Simulation summary

| crystal | symmetry | system | functional | result |
|---|---|---|---|---|
| Sr2PdAg | Fm-3m | - | DFT (r2SCAN) | E_f -0.40 eV per atom |
| Ca5CoO6 | C2/m | neutral Ca vacancy (site 1 of 3), 36-atom cell | DFT (r2SCAN) | mean outward displacement of first-shell atoms from the defect site 0.218 angstrom; maximum displacement of a host atom from its unrelaxed position 0.406 angstrom |
| TiNiAl2(001) surface | Cmcm | 6.2 Å film | DFT (r2SCAN) | γ_surf 2.35 J m-2 |
| A15 Mo3Ge | Pm-3n | Ta dopant on a Mo site, 1 in 24 | PET-OMat-S (machine-learned potential) | energy of substitution -0.18 eV |
| Ca2AsI(11-20) surface | R-3m | 8.7 Å film | hybrid DFT (HSE06) | theoretical minimum direct band gap 1.925 eV |
| CsAgF3 | I4/mcm | - | LAK | DOS within ~0.4 eV of E_F 0.257 states/eV per atom |
| BaSrZnAl(11-20) surface | R3m | 4.5 Å film | DFT (r2SCAN) | DOS within ~0.2 eV of E_F 1.016 states/eV per atom |
| Ag4Zn3(100) surface | I4/mmm | 7.6 Å film | DFT (r2SCAN) | theoretical band gap 0.00 eV |
| SrRhGa3(100) surface | I4mm | 8.7 Å film | DFT (r2SCAN) | γ_surf 0.96 J m-2 |
| Co4Pd3(100) surface | Immm | 3.9 Å film | DFT-PBEsol | γ_surf 2.28 J m-2 |
| ZrAu2(110) surface | I4/mmm | 7.5 Å film | DFT (r2SCAN) | vacuum work function 4.40 eV |
| Ta5TiIn2 | I4/mmm | - | optB88-vdW | theoretical band gap 0.00 eV |